DFT results

F6 K3 La1(010) surface (space group C2/m), 13.3-Å-thick slab; HISS+SOC; ionization potential: 9.5 eV
BaSrZn2SiSn (space group P3m1), (11-20) surface, 8.9 Å film; vdW-DF2 (remark: doubtful: it includes the strain energy of another functional's geometry); E_surf: 0.7 J/m²
Ca1 N1 Ni1 P1 (space group P4/nmm); GGA-PBEsol; D(E) averaged from about 0.2 eV below to about 0.2 eV above EF: 0.392 states/eV per atom; G_Hill: 68.91 GPa; E_Hill: 175.8 GPa; elastic constant C11: 201.7 GPa; elastic constant C12: 78.77 GPa; elastic constant C13: 87.73 GPa
Sr2Cu2In2Se3S3 (space group Cm); GGA-PBEsol (remark: doubtful); directional harmonic mean hole mass ⟨1/mh*⟩⁻¹: 0.994 mₑ
Ag1 Cu7 (space group Cmmm), neutral Ag vacancy, supercell size: 32 atoms, chemical potential limit: Cu-rich; GGA-PBEsol; energy of formation: 1.5 eV
Ge2 La3 Ni2(100) surface (space group Immm), 4.3-Å-thick slab; r²SCAN; D(E) averaged from about 0.2 eV below to about 0.2 eV above EF: 1.196 states/eV per atom
C2 Cr1 Sc2 (space group C2/m), Cr-site Co, substituted fraction x = 1/6; r2SCAN-L (remark: doubtful: it includes the strain energy of another functional's geometry); ΔE_sub: -0.1 eV
Ge2SnClF7 (space group Cm); r2SCAN+rVV10; mean atomic volume: 17 Å³ per atom
Ag1 La3 Mg2 (space group P4/mmm); r²SCAN; mean atomic volume: 30 Å³ per atom
calcium hexafluorotitanate (space group C2/m), Ca-site Sr, substituted fraction x = 1/4; DD-r2SCANH (remark: doubtful: the cells may differ in a second way, such as a distortion that only some of them made, so their differences needn't come from the stated change); theoretical largest eigenvalue gap in the neighborhood of the Fermi level: 11.15 eV; theoretical gap between the highest occupied and lowest unoccupied levels: 11.15 eV
In3 Ni7(100) surface (space group C2/m), 13.0-Å-thick slab; GGA-PBEsol; D(E) averaged from about 0.2 eV below to about 0.2 eV above EF: 1.087 states/eV per atom
Br1 H1 O1 Sr1 (space group P63mc), O-site N, substituted fraction x = 1/8; r2SCAN+D3(BJ); theoretical largest eigenvalue gap in the neighborhood of the Fermi level: 3.671 eV; theoretical gap between the highest occupied and lowest unoccupied levels: 0.000 eV
Sn2SSe3 (space group P2/m), sheet, 2 layers; HSE; CBM depth below vacuum: 5.0 eV
Mg1 Ni2 Zr1(010) surface (space group Amm2), 10.1-Å-thick slab; HSE; theoretical band gap Eg: 0.0 eV
Co1 Ni3 Pt1(110) surface (space group I4mm), 3.6-Å-thick slab; GGA-PBEsol; E_surf: 2.5 J/m²
Ga3 Ir1 Y2 (space group P63/mmc), Ga-site Ge, substituted fraction x = 1/18; TASK; D(E) averaged from about 0.4 eV below to about 0.4 eV above EF: 0.438 states/eV per atom
C1 Ge4 Sn3 (space group P3m1), neutral Sn vacancy (site 1 of 3), supercell size: 32 atoms, reference: pure elements; r²SCAN; energy of formation: 1.3 eV
Mg1 O6 Sc2 Sn1, (10-10)-oriented film, film thickness ~9 Å, plane indexed on the ordered lattice, In replacing the outermost Sc atoms; HISS; theoretical band gap Eg: 2.7 eV
TiNb2V2B6 (space group Cmmm), Zr substituting for Nb, 1 in 8; HSE; D(E) averaged from about 0.4 eV below to about 0.4 eV above EF: 0.177 states/eV per atom
Ga1 Ir2 Si1 Y1(100) surface (space group P4/nmm), 8.1-Å-thick slab; HSE (remark: doubtful: it includes the strain energy of another functional's geometry); E_surf: 1.8 J/m²
Ag1 Cs1 Mg1 S2 (space group Cmme), neutral S antisite on the Ag site, 30-atom supercell; TASK; net spin magnetisation per cell: 0.997 μB; maximum local spin moment: 0.300 μB
3R-copper indium oxide, In-site Y, substituted fraction x = 1/7; GGA-PBEsol; ΔE_sub: -4.7 eV
KCaBrI2 (space group P21/m); HSE (remark: doubtful: it relaxed to a cell whose proportions differ from the given one's by over 8%); ΔEf: -1.9 eV atom⁻¹
delafossite LaCuO2 (space group R-3m), As substituting for Cu, 1 in 8; HSE (remark: doubtful); theoretical largest eigenvalue gap in the neighborhood of the Fermi level: 1.553 eV
Al2 Cu1 Ga1 Ir2 Ti3(010) surface (space group Amm2), 18.6-Å-thick slab; HSE12s; D(E) averaged from about 0.2 eV below to about 0.2 eV above EF: 0.392 states/eV per atom
Mg1 Na1 O2 Rb1 (space group C2/c); GGA-PBEsol; θD from the mean sound velocity: 282.8 K
F8 Lu2 Sr1 (space group C2/m); DFT-LDA; electron band mass: 0.53 mₑ
Cu1 O4 Ru1 (space group Pnc2); r2SCAN+rVV10 (remark: doubtful: a missing or small moment may come from starting with too little spin, or none); D(E) averaged from about 0.4 eV below to about 0.4 eV above EF: 0.540 states/eV per atom
CuMoO4 (space group Cmcm), neutral Mo vacancy, 36-atom cell, from the pure elements; r²SCAN; energy of formation: 10.0 eV
Au3 Co1 Cu4 Ru1 (space group Imm2); GGA-PBEsol; magnetization M: 0.4 μ_B/atom
Ir3 Ni1 Si2 (space group P-4m2); r²SCAN; a: 3.915 angstrom; lattice parameter c: 5.549 angstrom
Mg6 S1 Se4 Te1 (space group C2/m); GGA-PBEsol; bulk modulus B: 63 GPa